Simulation summary

| compound | theory | DOS within ~0.2 eV of EF [states/eV per atom] |
|---|---|---|
| CuPt-ordered Ga2AsSb | SG4 | 0.029 |